DFT results

| Crystal | Case | Theory | Remark | Result |
|---|---|---|---|---|
| amorphous phase of InGaZnO₄ (270 K/ps quench) | O atom (bonded to 2 Ga and 1 Zn; 3.64 Å from the defect) at an O vacancy (charge +2; the missing O was bonded to 1 In and 2 Zn; nearest metals Zn at 2.6 Å, Zn at 2.7 Å, In at 3.1 Å, Zn at 3.5 Å and Ga at 3.6 Å) | r²SCAN | such values missed their lab check; a learned potential made the glass; includes a lasting rearrangement of the glass | oxygen-17 quadrupolar coupling C_Q 4.20 MHz; EFG asymmetry parameter η 0.36 |
| reactant complex (RC) of the silylation RhCl(CO)₂(g) + SiH₂Cl₂(g) → Rh(SiHCl₂)(CO)₂(g) + HCl(g) | singlet spin state | PW6B95-D3(BJ)//ωB97X-D3(BJ) | not checked against measurements | relative enthalpy at 298 K (vs. separated reactants) -74.4 kJ mol⁻¹ |
| Ru(hfac) adsorbed on Ru(0001) | hfac: hexafluoroacetylacetonate | rev-vdW-DF2 | - | q_Bader(ads) -1.00 e; Δφ on adsorption at 1.59 nm² per adsorbate 0.05 eV; harmonic ν_max of the adsorbate 3045 cm⁻¹ |
| amorphous indium gallium zinc oxide with an atomic ratio of In:Ga:Zn = 4:1:1 | O atom (neighbours Zn at 1.93 Å (which has 4 O), Zn at 1.94 Å (4 O), In at 2.01 Å (5 O), Zn at 2.16 Å (5 O)), pristine, quenched model 1, 1 eV broadening, energies calibrated against the measured ZnO peak | r2SCAN with a full core hole | such values missed their lab check; a learned potential made the glass | rising-edge energy at 0.25 Mb in the O K-edge absorption spectrum 531.68 eV; normalized first moment of the O K-edge XAS spectrum over 528–548 eV 539.00 eV; position of the 1st of 3 absorption peaks at the O K edge 534.1 eV; hν at the 2nd of 3 O K-edge absorption maxima 537.5 eV; energy of the 3rd of 3 peaks in the O K-edge XAS spectrum 539.8 eV |
| pristine Co(0001) | ordered monolayer of the carboxylic acid C12H24O2 (R-COOH → RCOO* + ½ H2, R = undecyl), molecules packed at 5.44 per nm², 2 to a cell | optB88-vdW on rev-vdW-DF2 geometries | not checked against measurements | monolayer formation energy per molecule from the uncoated substrate and the vapor (negative values favorable) -2.34 eV |
| α-cristobalite SiO₂(101) with a single-silanol density of 4.9 nm⁻² | band of the bend of OH bonded to Si (the 3rd highest in wavenumber of 3 such; one mode per cell) at the reacting site after the step O-SiH2I* + H2O → O-SiH2(OH)* + HI (earlier: SiH2I2 binds at O-H and loses I as HI), A_cell = 1.6 nm² | GGA-PBEsol | not checked against measurements; the product may have lower forms; rough, from few k-points | IR band intensity per simulation cell (sum over both field directions parallel to the surface) 130 km/mol |
| pristine Ir(111) | O atom (bonded to H and O, and to Ir of the surface) of intact adsorbed H2O2, surface concentration Γ = 0.98 nm⁻² | PBEsol ΔSCF on r2SCAN+rVV10 geometries | not checked against measurements; at best metastable, as a reacted form is lower | ΔEB(O 1s) relative to H₂O₂(g) (O bound to H and O) after adding Φ of the adsorbate-free surface -2.19 eV |
| dissociation of adsorbed Al(N(CH₃)₂)F₂ into adsorbed Al(N(CH₃)₂)F and F on Al/Rh-terminated RhAl(110) | - | RPBE//rev-vdW-DF2 | this method puts whole depositions too far uphill | ΔrE for separately adsorbed species 0.50 eV |
| aqueous GeH₂(SiH₃)-SiH₃ + F⁻ reaction (Ge–Si cleavage, SiGe cluster model) | microsolvated by 3 additional H2O, c(etchant) = 1 mol/L, direct path without an adduct | LC-ωPBE-D3(BJ)/SMD//B3LYP-D4 | this method missed its lab check; ωB97M-V's barriers for Ge and SiGe are far above those from measured etch rates | ΔG‡ at 25 °C (maximum rise in G from the reactants or any prior minimum) 187.6 kJ mol⁻¹; common logarithm of the transition-state theory (TST) rate per bond per second in 1 molar etchant at 25 °C -20.1 |
| aqueous conversion of [Cd(C2H7NO)(H2O)4]²⁺ (octahedral, singlet, ligand bound by 1 alcohol OH and 1 amine N, protonated at coordinated alcohol O) to [Cd(C2H7NO)(H2O)5]²⁺ (octahedral, singlet, ligand bound by 1 amine N, protonated at alcohol O) | balanced by liquid water; ligand, in any protonation state: ethanolamine | ωB97M-V/SMD//B3LYP-D4 with no outer waters | not checked against measurements | standard Gibbs free energy change at 25 °C 17.5 kJ mol⁻¹ |
| thermal ALD of NiSi₂ on Si-terminated NiSi₂(111) using Ni(allyl)Cp followed by SiH₃CH₃ | doses: 10 Pa for 2 s then 100 Pa for 10 s, with 5 s purges | a mean-field microkinetic model on r2SCAN+rVV10//rev-vdW-DF2 (worse than guessing on published processes) | this model missed its lab check; growth from the precursor alone may be false; the model has no sink for the precursor's carbon, so any that stays limits growth; saturation is unsure, as dense layers rebuild the surface; self-limited growth, with solid C favoured; the amount may depend on the film's assumed reach | net Ni deposition per ALD cycle at 300 °C 4.2 atoms/nm²; net Si deposition per ALD cycle at 300 °C 7.8 atoms/nm² |
| single gas-phase pair of neutral Ca and Te atoms | energetically lowest electronic state obtained | scalar-relativistic r2SCAN | - | HOMO energy at 0.25 Å -3.03 eV; HOMO energy at 0.3 Å -4.28 eV; HOMO energy at 0.35 Å -4.43 eV; HOMO energy at 0.4 Å -4.41 eV; HOMO energy at 0.45 Å -4.30 eV; HOMO energy at 0.5 Å -3.55 eV |